Calculated properties

Formula & Symmetry & System & Method & Remark & Cleavage energy [J m⁻²] \\
\hline
Zr$_{2}$S$_{3}$Se & C2/m, no. 12 & atomically thin sheet, 1L & PET-OMat-S+D3(BJ) (machine-learned potential) & - & 0.37 \\
GaSeF & Pnnm & sheet, 2 layers & rev-vdW-DF2 & - & 0.34 \\
Ni$_{2}$TeSe$_{3}$ & R$\bar{3}$m, no. 166 & atomically thin sheet, 1L & r2SCAN+rVV10 & - & 0.44 \\
HfTeSe$_{4}$ & C2/m, no. 12 & atomically thin sheet, 1L & rVV10 & - & 0.38 \\
ZrPt2Se5Te & Cm & sheet, 1 layer & r2SCAN+D3(BJ) & - & 0.37 \\
PtHf$_{3}$S$_{8}$ & P2/m, no. 10 & atomically thin sheet, 1L & r2SCAN+D3(BJ) & - & 0.33 \\
Bi$_{2}$Sb$_{4}$SeTe$_{8}$ & C2/m, no. 12 & atomically thin sheet, 1L & r2SCAN+D3(BJ) & - & 0.32 \\
SnTaZr$_{2}$Se$_{8}$ & Pm, no. 6 & atomically thin sheet, 1L & r2SCAN+D3(BJ)-ATM & - & 0.29 \\
OsOF$_{3}$ & Cmcm, no. 63 & atomically thin sheet, 2-layer & r2SCAN+D3(BJ) & - & 0.48 \\
VSe2H & R3m & sheet, 1 layer & rVV10 & - & 0.45 \\
Sb2OSSe & C2/m & sheet, 2 layers & HSE06+D3 & - & 0.30 \\
InGaSSe & P3m1 & sheet, 4 layers & r2SCAN+D3(BJ)-ATM & - & 0.22 \\
As$_{2}$Se$_{3}$ & P$\bar{3}$m1, no. 164 & atomically thin sheet, 2-layer & r2SCAN+D3(BJ) & - & 0.34 \\
Li$_{2}$H$_{6}$PtO$_{6}$ & P$\bar{3}$, no. 147 & atomically thin sheet, 1L & r2SCAN+D3(BJ) & - & 0.88 \\
PtSn$_{2}$S$_{6}$ & C2/m, no. 12 & atomically thin sheet, 1L & HSE06+D3 & - & 0.24 \\
SbSeCl & P3m1, no. 156 & atomically thin sheet, 2-layer & PET-MAD-S 1.6+D3(BJ) (machine-learned potential) & - & 0.33 \\
SnGeSe2 & P21/c & sheet, 2 layers & r2SCAN+rVV10 & - & 0.50 \\
ZrSnS3Se & Pmn21 & sheet, 2 layers & r2SCAN+D3(BJ)-ATM & - & 0.24 \\
In$_{2}$ZnS$_{4}$ & R3m, no. 160 & atomically thin sheet, 1L & MACE-MPA-0+D3(BJ) (machine-learned potential) & - & 0.48 \\
NbS$_{2}$Br$_{2}$ & C2/m, no. 12 & atomically thin sheet, 1L & r2SCAN+D3(BJ) & - & 0.25 \\
In2TeSe & Cm & sheet, 4 layers & r2SCAN+D4 & - & 0.31 \\
TiNbSe & P4/nmm & sheet, 2 layers & r2SCAN+rVV10 & - & 0.53 \\
SrInBF6 & P1 & sheet, 1 layer & rVV10 & - & 0.22 \\
ReMoTaS$_{6}$ & Cm, no. 8 & atomically thin sheet, 1L & HSE06+D3 & - & 0.34 \\
HfSn2Se6 & P-31m & sheet, 3 layers & r2SCAN+D3(BJ) & doubtful: two programs disagree under rev-vdW-DF2 & 0.30 \\
CrLiBr$_{4}$ & P2/m, no. 10 & atomically thin sheet, 1L & vdW-DF-C09 & - & 0.39 \\
Bi$_{2}$ZnF$_{12}$ & P$\bar{1}$, no. 2 & atomically thin sheet, 1L & r2SCAN+D3(BJ)+SOC & - & 0.28 \\
Co$_{2}$MnSe$_{6}$ & C2/m, no. 12 & atomically thin sheet, 2-layer & r2SCAN+rVV10 & - & 0.50 \\
AlTe & C2/m, no. 12 & atomically thin sheet, 1L & r2SCAN+D3(BJ) & - & 0.22 \\
ZrHfS$_{2}$Se$_{2}$ & P2$_{1}$/m, no. 11 & atomically thin sheet, 4-layer & rVV10 & - & 0.39 \\
SnMnSe$_{4}$ & C2/m, no. 12 & atomically thin sheet, 2-layer & DFT-LDA & - & 0.33 \\
CoAlCl6 & C2 & sheet, 3 layers & rVV10 & - & 0.28 \\